When a top Hf atom (originally bonded to 4 O and 3 Cl) carrying 4 NMe2 (the surface has 4 Cl fewer) on chlorinated m-HfO2(-111) with 9.2 Cl/nm² (cell area 1.31 nm²) is calculated with r2SCAN+rVV10 (remark: a state may be metastable; includes the strain of a crowded layer), the Bader charge of the Hf atom is 2.40 e, the total Bader charge of the ligands is -2.32 e, the outward displacement of the Hf atom is 4.62 Å and the number of the Hf atom's remaining bonds to the surface is 0.0.